Computed values

- dissociation of adsorbed WCl into adsorbed W and Cl on the Si-terminated (112) surface of tetragonal WSi2 precovered with 12.1 Si per nm², in-plane cell area 1.24 nm²: rev-vdW-DF2 (remark: the surface itself rearranges) W-Cl distance in the transition state (breaking bond) 3.22 Å, magnitude of the transition state's imaginary frequency (rigid slab) 78 cm-1, net Bader charge on the adsorbate in the transition state -0.56 e, zero-point correction to the forward barrier -0.01 eV